Simulation summary

amorphous Al3O3N, one triplet O2 molecule, at one cell's lowest site, centred 2.13 Å from the nearest atom of the undisturbed glass, closest contact O to Al 2.28 Å
functional: rev-vdW-DF2 on r²SCAN+rVV10 geometries
remark: not checked against measurements; a learned potential made the glass; bonds of the glass change; the search can miss sites where the gas takes an electron or reacts; the gas is partly an ion, which semilocal DFT favours
E(host + dissolved gas) − E(host) − E(free gas): 1.29 eV

an extra Ag atom in amorphous Ir45Ta55, relaxed from the largest voids, mean over sites
functional: DFT (r2SCAN)
remark: not checked against measurements; a learned potential made the glass
E_sol vs. bulk Ag: 1.27 eV

dipalladium silicide (Pd2Si) (P-62m, hexagonal), Cd_i center
functional: optB86b-vdW on r²SCAN geometries
remark: not checked against measurements
E_sol(Cd) vs. bulk Cd: 0.77 eV

AlTa2C (P63/mmc, hexagonal), Os_Ta center
functional: PBEsol on r²SCAN geometries
remark: not checked against measurements
heat of solution of osmium (references: bulk Os and bulk Ta): 2.07 eV

tantalum heminitride (Ta2N) (P-31m, trigonal), S_i center, lowest-energy site, S kicks out N and occupies its site, S coordinated by 6 Ta and 1 N, host N displaced off-lattice, S referenced to gas-phase S2
functional: DFT (r2SCAN)
remark: not checked against measurements; the lowest interstitial has a host atom off its site, which may take a high barrier to reach; in the undisturbed crystal it would dissolve less, bind to vacancies more strongly and perhaps move faster
solution energy E_sol excluding zero-point energy: 2.15 eV
E_sol (with ZPE): 2.22 eV

AuAl2 (Fm-3m), Ru on Au's site, rich limits set by the pure elements or spontaneous vacancies, ignoring other compounds
functional: RPBE on r²SCAN geometries
remark: not checked against measurements
dissolution energy of Ru from bulk Ru (Au-rich): 0.03 eV
dissolution energy of Ru from bulk Ru (Al-rich): -1.22 eV

Ta4N3 (I4/mmm), Re on Ta's site, vacancy-ordered rock-salt structure, the lowest of the inequivalent sites
functional: RPBE on r²SCAN geometries
remark: not checked against measurements
heat of solution of rhenium (references: bulk Re and bulk Ta): 2.18 eV

Pt_i in amorphous HfO2, q = -1, E_F = E_g/2 above the VBM, average of the lowest-energy sites of all cells
functional: DD-PBE0 on r²SCAN geometries
remark: not checked against measurements; a learned potential made the glass; the glass settled further in some cells
insertion energy relative to an isolated Pt atom: -1.01 eV

As2Se3 glass, one H2O molecule, at the minimum-energy site of one simulation cell, centre 2.77 Å from the closest atom of the guest-free glass, closest contact H···Se = 2.38 Å
functional: r²SCAN+rVV10
remark: not checked against measurements; a learned potential made the glass
E(host + dissolved gas) − E(host) − E(free gas): -0.60 eV
zero-point correction to the dissolution energy: 0.06 eV

an extra Ta atom in amorphous Si3N4, charge 0, mean over cells' lowest sites
functional: PBEsol on r²SCAN geometries
remark: not checked against measurements; a learned potential made the glass; the guest binds to a flaw of the glass in some cells; charge or spin leaves the guest in some cells; this method may prefer other sites
E_sol vs. bulk Ta: 1.47 eV
insertion energy relative to an isolated Ta atom: -7.46 eV

ruthenium monoaluminide (RuAl) (Pm-3m, cubic), Bi_Ru center
functional: RPBE on r²SCAN geometries
remark: not checked against measurements; may not be converged with the cell's size
heat of solution of bismuth (references: bulk Bi and bulk Ru): 2.72 eV

single interstitial Ag atom in a-SiBCN:H with 8% H, q = +1, E_F = E_g/2 above the VBM, average of the lowest-energy sites of all cells
functional: HSE06 on r²SCAN geometries
remark: not checked against measurements; the glass is a bond-switching model; the guest binds to a flaw of the glass in some cells; the glass settled further in some cells
insertion energy relative to an isolated Ag atom: -1.48 eV

RuTi (Pm-3m), Zr on Ru's site
functional: optB86b-vdW on r²SCAN geometries
remark: not checked against measurements; may not be converged with the cell's size
heat of solution of zirconium (references: bulk Zr and bulk Ru): 2.55 eV

Ni2Si (Pnma), Sb on Ni's site, the lowest of the inequivalent sites, rich limits set by the pure elements or spontaneous vacancies, ignoring other compounds
functional: RPBE on r²SCAN geometries
remark: not checked against measurements
dissolution energy of Sb from bulk Sb (Ni-rich): 4.04 eV
dissolution energy of Sb from bulk Sb (Si-rich): 3.27 eV

an extra Ga atom in amorphous LaAlO3, charge +2, Fermi level at mid-gap, mean over cells' lowest sites
functional: r²SCAN+rVV10 on r²SCAN geometries
remark: not checked against measurements; a learned potential made the glass; the glass settled further in some cells
E_sol vs. bulk Ga: 0.80 eV
insertion energy relative to an isolated Ga atom: -2.23 eV

molybdenum monophosphide (MoP) (P-6m2, hexagonal), Hf_Mo center, chemical-potential range limited by precipitation of the pure elements or by vacancies forming spontaneously, without other compounds as competing phases
functional: RPBE on r²SCAN geometries
remark: not checked against measurements
dissolution energy of Hf from bulk Hf (Mo-rich): -0.53 eV
dissolution energy of Hf from bulk Hf (P-rich): -1.78 eV